Computed values

We ran PBEsol on the (11-20) surface of SrPtZn (P63/mmc) (8.7 Å film) and found that its surface energy is 0.96 J/m².